1. (101) surface of α-cristobalite SiO<sub>2</sub> with 4.9 Q³ silanols per nm², reaction O-H* + SiH3Cl → O-SiH3* + HCl (first ligand exchange), lateral cell size 1.63 nm²: transition-state theory on HSE06-D3(BJ)//r2SCAN+rVV10 (remark: r2SCAN+rVV10 missed its lab check on barriers) log10 of the first-order rate constant in s⁻¹ for barrier crossing from the adsorbed state at 300 °C 4.3, log10 of the first-order rate constant in s⁻¹ for barrier crossing from the adsorbed state at 400 °C 5.4
2. β-Si3N4(0001) with 6.0 NH2 and 6.0 NH per nm², reaction N-H* + Ti(C5Me5)(OMe)3 → N-Ti(C5Me5)(OMe)2* + MeOH (first ligand exchange), 1.50 nm² cell: transition-state theory on HSE06-D3(BJ)//r2SCAN+rVV10 (remark: r2SCAN+rVV10 missed its lab check on barriers) log10 of the first-order rate constant in s⁻¹ for barrier crossing from the adsorbed state at 100 °C -6.2, log10 of the first-order rate constant in s⁻¹ for barrier crossing from the adsorbed state at 200 °C -2.5, log10 of the first-order rate constant in s⁻¹ for barrier crossing from the adsorbed state at 300 °C 0.0, log10 of the first-order rate constant in s⁻¹ for barrier crossing from the adsorbed state at 400 °C 1.7